First-principles data

| compound | space group | functional | result |
|---|---|---|---|
| gold tin niobium sulfide (AuSnNb<sub>2</sub>S<sub>4</sub>) | P-3m1 | DFT (r2SCAN) | plasma frequency 3.39 eV; rms Fermi velocity 6.24 ×10⁵ m/s; resistivity times mean free path 32.1 ×10⁻¹⁶ Ω m²; lowest plasma frequency 1.64 eV; highest plasma frequency 3.99 eV; resistivity times mean free path along best axis 24.2 ×10⁻¹⁶ Ω m² |
| Y8CTe3S3 | R-3m | r2SCAN+rVV10 | plasma frequency 2.52 eV; rms Fermi velocity 3.59 ×10⁵ m/s; resistivity times mean free path 29.9 ×10⁻¹⁶ Ω m²; lowest plasma frequency 1.31 eV; highest plasma frequency 2.95 eV; resistivity times mean free path along best axis 22.2 ×10⁻¹⁶ Ω m² |
| intermetallic TaV<sub>2</sub>Pd<sub>8</sub> | C2/m | DFT (r2SCAN) | plasma frequency 2.01 eV; rms Fermi velocity 1.78 ×10⁵ m/s; resistivity times mean free path 24.0 ×10⁻¹⁶ Ω m²; lowest plasma frequency 1.89 eV; highest plasma frequency 2.17 eV; resistivity times mean free path along best axis 20.9 ×10⁻¹⁶ Ω m² |
| LaNiNb2N4 | Cmcm | DFT (r2SCAN) | plasma frequency 2.14 eV; rms Fermi velocity 4.47 ×10⁵ m/s; resistivity times mean free path 50.6 ×10⁻¹⁶ Ω m²; lowest plasma frequency 0.54 eV; highest plasma frequency 3.60 eV; resistivity times mean free path along best axis 18.6 ×10⁻¹⁶ Ω m² |
| intermetallic Sc<sub>4</sub>Pd<sub>15</sub>Bi | P4/mmm | DFT (r2SCAN) | plasma frequency 3.24 eV; rms Fermi velocity 3.60 ×10⁵ m/s; resistivity times mean free path 20.5 ×10⁻¹⁶ Ω m²; lowest plasma frequency 2.62 eV; highest plasma frequency 3.50 eV; resistivity times mean free path along best axis 18.1 ×10⁻¹⁶ Ω m² |
| intermetallic Mg<sub>4</sub>PdIn<sub>2</sub> | Cmmm | DFT (r2SCAN) | plasma frequency 5.42 eV; rms Fermi velocity 9.05 ×10⁵ m/s; resistivity times mean free path 16.0 ×10⁻¹⁶ Ω m²; lowest plasma frequency 4.72 eV; highest plasma frequency 5.90 eV; resistivity times mean free path along best axis 13.4 ×10⁻¹⁶ Ω m² |
| intermetallic Y<sub>2</sub>MgNi<sub>4</sub>Ga<sub>3</sub> | P-4m2 | DFT (r2SCAN) | plasma frequency 4.44 eV; rms Fermi velocity 4.57 ×10⁵ m/s; resistivity times mean free path 11.9 ×10⁻¹⁶ Ω m²; lowest plasma frequency 3.69 eV; highest plasma frequency 4.77 eV; resistivity times mean free path along best axis 9.92 ×10⁻¹⁶ Ω m² |
| intermetallic Mg<sub>8</sub>Pt<sub>2</sub>In | C2/m | DFT (r2SCAN) | plasma frequency 5.18 eV; rms Fermi velocity 8.02 ×10⁵ m/s; resistivity times mean free path 15.8 ×10⁻¹⁶ Ω m²; lowest plasma frequency 4.29 eV; highest plasma frequency 5.70 eV; resistivity times mean free path along best axis 13.1 ×10⁻¹⁶ Ω m² |
| intermetallic Ti<sub>2</sub>RuIr | Fm-3m | DFT (r2SCAN) | plasma frequency 4.42 eV; rms Fermi velocity 3.33 ×10⁵ m/s; resistivity times mean free path 9.56 ×10⁻¹⁶ Ω m²; spin polarisation of current 13 % |
| intermetallic ScNiIn | Pmma | DFT (r2SCAN) | plasma frequency 3.12 eV; rms Fermi velocity 2.93 ×10⁵ m/s; resistivity times mean free path 16.8 ×10⁻¹⁶ Ω m²; lowest plasma frequency 2.25 eV; highest plasma frequency 4.34 eV; resistivity times mean free path along best axis 9.18 ×10⁻¹⁶ Ω m² |
| LaPdBi | P63mc | r2SCAN+rVV10 | plasma frequency 0.89 eV; rms Fermi velocity 3.20 ×10⁵ m/s; resistivity times mean free path 229 ×10⁻¹⁶ Ω m²; lowest plasma frequency 0.71 eV; highest plasma frequency 0.97 eV; resistivity times mean free path along best axis 215 ×10⁻¹⁶ Ω m² |
| lanthanum nickel palladium silicide (La<sub>3</sub>Ni<sub>2</sub>Pd<sub>2</sub>Si<sub>4</sub>) | Immm | DFT (r2SCAN) | plasma frequency 3.46 eV; rms Fermi velocity 3.78 ×10⁵ m/s; resistivity times mean free path 16.5 ×10⁻¹⁶ Ω m²; lowest plasma frequency 3.15 eV; highest plasma frequency 3.67 eV; resistivity times mean free path along best axis 14.3 ×10⁻¹⁶ Ω m² |
| intermetallic BaAg<sub>3</sub>Ga | Fmm2 | DFT (r2SCAN) | plasma frequency 3.45 eV; rms Fermi velocity 4.96 ×10⁵ m/s; resistivity times mean free path 23.4 ×10⁻¹⁶ Ω m²; lowest plasma frequency 3.20 eV; highest plasma frequency 3.61 eV; resistivity times mean free path along best axis 21.4 ×10⁻¹⁶ Ω m² |
| intermetallic Ba<sub>2</sub>Mg<sub>3</sub>Pt<sub>2</sub> | C2/m | DFT (r2SCAN) | plasma frequency 3.16 eV; rms Fermi velocity 4.74 ×10⁵ m/s; resistivity times mean free path 25.1 ×10⁻¹⁶ Ω m²; lowest plasma frequency 2.66 eV; highest plasma frequency 3.51 eV; resistivity times mean free path along best axis 22.2 ×10⁻¹⁶ Ω m² |
| MoRu7 | P-6m2 | DFT (r2SCAN) | plasma frequency 6.09 eV; rms Fermi velocity 4.97 ×10⁵ m/s; resistivity times mean free path 7.60 ×10⁻¹⁶ Ω m²; lowest plasma frequency 5.89 eV; highest plasma frequency 6.46 eV; resistivity times mean free path along best axis 6.30 ×10⁻¹⁶ Ω m² |
| intermetallic LaScGa<sub>3</sub> | Cmcm | DFT (r2SCAN) | plasma frequency 2.73 eV; rms Fermi velocity 4.13 ×10⁵ m/s; resistivity times mean free path 27.9 ×10⁻¹⁶ Ω m²; lowest plasma frequency 1.75 eV; highest plasma frequency 3.41 eV; resistivity times mean free path along best axis 18.3 ×10⁻¹⁶ Ω m² |